Computed values

Within HSE06, GdAgOSe (P4/nmm) is found to have an electron effective mass m* of 0.24 m₀.

Within PBEsol, PtBaS₃ (P6₃/mmc) is found to have an electron effective mass m* of 0.36 m₀.